Simulation summary

LAK ΔSCF on r2SCAN geometries predicts that a Zn atom (neighbours O at 1.95, 1.97 and 2.00 Å; H at 1.63 Å; nearest metal Ga at 2.83 Å; 1.63 Å from the defect) at an O vacancy holding two H (charge 0; as two H on metals; the missing O was bonded to 1 In, 1 Ga and 1 Zn; nearest metals Ga at 1.8 Å, Zn at 2.2 Å, In at 2.3 Å, Zn at 2.8 Å and Ga at 3.6 Å) in InGaZnO4 in the amorphous state (remark: not checked against measurements; a learned potential made the glass; includes a lasting rearrangement of the glass) has a XPS chemical shift ΔEb of the Zn 2p level relative to its mean in the defect-free film of 0.17 eV.